DFT results

crystal & space group & theory & E$_{form}$ [eV per atom] \\
\hline
ZrIn$_2$C & P6$_3$/mmc & r2SCAN+SOC & 0.6 \\